DFT results

orthorhombic AuURbTe3 in Cmcm | HISS | magnetic moment 0.33 μB/atom
monoclinic SnSrS2 in P21/m, (100) face, 8.4 Å thin film | PBEsol | surface energy 0.50 J/m2